First-principles data

[revPBE] B1 calcium telluride, neutral Caᵢ, 32-atom cell: total magnetic moment per cell = 0.028 μ_B, largest single-site spin moment (m_max) = 0.001 μ_B